Task: estimate the ωB97M-V//ωB97X-D3(BJ) result for the gas-phase dissociation GaH2(hmds)⁻ → GaH2 + hmds⁻ (hmds: bis(trimethylsilyl)amido) (remark: not checked against measurements).
Answer: E_diss at 0 K 1.92 eV

Task: estimate the ωB97M-V//ωB97X-D3(BJ) result for the gas-phase dissociation YCp2(SiH3)⁺ (rearranged) → YCp(SiH3)⁺ + Cp (remark: not checked against measurements).
Answer: E_diss at 0 K 3.25 eV

Task: estimate the ωB97M-V//ωB97X-D3(BJ) result for the gas-phase dissociation La(allyl)3⁻ → La(allyl)2 + allyl⁻ (remark: not checked against measurements).
Answer: E_diss at 0 K 2.89 eV

Q: What does ωB97M-V//ωB97X-D3(BJ) give for the gas-phase dissociation BCpMe2⁺ → BCpMe⁺ + CH3 (remark: not checked against measurements)?
A: The E_diss at 0 K is 0.50 eV.